Calculated properties

With GGA-PBEsol, we obtain for an As substitutional on Se (3-fold site) in Bi₂Se₃O₁₀ (space group C2/c, no. 15) (1 of 6 replaced) a M_tot per cell of 1 μB and a largest single-site spin moment (m_max) of 0.166 μB. Calculations on a Sn substitutional on Ca in CaMnF₆ (space group R-3, no. 148) (1 of 4 replaced) with r²SCAN yield a M_tot per cell of 14 μB and a largest single-site spin moment (m_max) of 3.138 μB.